Computed values

Q: What does DFT (r2SCAN) give for Cu diffusion along the coincidence interface of Ru(0001) with O-terminated α-quartz SiO2(0001) (lattices matched 13:4 by surface cells, in-plane rotation 13.9°, SiO₂ lattice strained to fit by -0.9% and -0.9%) (remark: this method missed its lab check; an idealized interface)?
A: The energy of the segregated solute minus that at its most stable site in bulk Ru is -0.95 eV.